{"compound": "Si2CN4", "space_group": "Aea2, No. 41", "system": "Na at an interstitial site, μ_Na = -1.44 eV referenced to elemental Na", "method": "r2SCAN with HSE06 band edges", "remark": "a lower state may be missing; the host itself is unstable; the chemical potentials are unsure; not checked against measurements", "formation energy at the VBM for charge state +1 [eV]": -2.19, "formation energy with the Fermi level at midgap [eV]": 0.69}
{"compound": "gas-phase dissociation In(OiPr)2 → In(OiPr) + OiPr", "method": "PBE0-D3(BJ)//ωB97X-D3(BJ)", "remark": "not checked against measurements", "bond dissociation energy at 0 K [eV]": 1.21}
{"compound": "*CH3O → *HCHO + *H on Al3Ti(110) (Al-terminated)", "method": "optB88-vdW//rev-vdW-DF2", "remark": "the same calculation in rev-vdW-DF2 missed its lab check", "energy barrier for the surface reaction from the adsorbed initial state [eV]": 1.50}
{"compound": "SiO2 on the polar faces of GaN", "system": "Ga atom (bonded to 3 N at 1.98 to 2.01 Å; 0.0 Å from the defect's centre; 0.6 Å into the GaN from the interface at the Ga face (0001) of GaN) at a Ga dangling bond (backed by three N) (charge 0; spin moment 1 μB; 0.6 Å into the GaN from the interface at the Ga face (0001) of GaN) in a stack", "method": "HSE06 ΔSCF", "remark": "atoms' shifts narrowly missed their lab check; one small model of the interface; the mean of any spin-split line", "Ga 2p XPS peak shift towards higher binding energy from the mean peak position inside defect-free GaN [eV]": -0.32}